{"formula": "intermetallic CoAu4Cu3", "sg": "P3m1", "xc": "EAM (force field)", "atomic volume [Å3/atom]": 15}